Calculations on atomic H on the Si/Ti-terminated C54-TiSi2(131) surface (axes a < b < c, the most weakly bound atom of an adsorbed layer of 9.5 H atoms/nm² (7 per cell), with the others left on the surface, most stable site) with rev-vdW-DF2 yield a maximum displacement d_max of any host atom in response to all H in the supercell of 0.26 Å and a substrate deformation energy per supercell caused by all its H atoms of 0.72 eV.
Calculations on subsurface interstitial H under the stepped Ru(10-15) surface (the most weakly bound atom of an adsorbed layer of 9.9 H atoms/nm² (10 per cell), with the others left on the surface, most stable site up to 2.15 Å deep) with rev-vdW-DF2 yield a maximum displacement d_max of any host atom in response to all H in the supercell of 0.11 Å and a substrate deformation energy per supercell caused by all its H atoms of 0.31 eV.
Calculations on the transition state for diffusion of B into the Si-terminated hexagonal MoSi2(10-11) surface (1.4 B atoms/nm², between its most stable site up to 2.15 Å deep and that 2.15 to 4.3 Å deep) with rev-vdW-DF2 (remark: the saddle leads to a state with a displaced host atom) yield a largest shift in a host atom's position of 1.87 Å and an elastic strain energy stored in the host lattice of 2.75 eV.
Calculations on the TS for H penetration into the Si/Ti-terminated Ti5Si3(0001) surface (the most weakly bound atom of an adsorbed layer of 10.4 H atoms/nm² (5 per cell), with the others left on the surface, between its most stable site on the surface and that up to 2.15 Å deep) with rev-vdW-DF2 (remark: the highest saddle may be that of a move along the surface; the saddle leads to a state with another adatom moved) yield a maximum displacement d_max of any host atom in response to all H in the supercell of 0.21 Å and a substrate deformation energy per supercell caused by all its H atoms of 0.33 eV.
Calculations on the transition state of hydrogen in-diffusion at the (100) surface of molybdenum (the most weakly bound atom of an adsorbed layer of 10.1 H atoms/nm² (8 per cell), with the others left on the surface, between its most stable site up to 2.15 Å deep and that 2.15 to 4.3 Å deep) with rev-vdW-DF2 yield a maximum displacement d_max of any host atom in response to all H in the supercell of 0.39 Å and a substrate deformation energy per supercell caused by all its H atoms of 0.75 eV.
With rev-vdW-DF2, we obtain for the transition state for diffusion of F into the N-terminated ε-TaN(10-11) surface (1.2 F atoms/nm², between its most stable site on the surface and that up to 2.15 Å deep) (remark: the saddle leads to a state with a displaced host atom) a largest shift in a host atom's position of 0.96 Å and an elastic strain energy stored in the host lattice of 2.11 eV.